DFT (LDA) gives Cd3SeTe2 (space group Imm2, #44) a formation energy of -0.37 eV per atom. SCAN gives Li3SbNi2O6 (space group C2/m, #12) (C2/m order with 56% unlike pairs) (remark: doubtful: it includes the strain energy of another functional's geometry) a formation energy of -1.82 eV per atom. SevenNet-0 (machine-learned potential) gives Na4RuO4 (space group I4/m, #87) a formation energy of -1.26 eV per atom. DFT-r2SCAN gives Sc2AlN3 (space group P-3m1, #164) (P3m1 order with 17% unlike pairs) a formation energy of -1.87 eV per atom.